Simulation summary

Compound; Symmetry; Case; Theory; Remark; Result
Pd2B; Pnnm; Ag substituting for Pd, 1 in 16; DFT (PBEsol); -; density of states within about 0.4 eV of the Fermi energy 0.261 states/eV per atom
Mg6CdZnO8; C2/m; -; DFT-LDA; doubtful: it includes the strain energy of another functional's geometry; ΔH_f -2.7 eV per atom
AuClTe₂; No. 8; (010)-oriented surface, slab thickness = 4.0 Å; DFT (PBEsol); doubtful; density of states within about 0.2 eV of the Fermi energy 0.053 states/eV per atom
FeNb₂V₃; No. 194; neutral vanadium vacancy defect, 36-atom supercell, referenced to the pure elements; DFT (PBEsol); -; formation energy 2.8 eV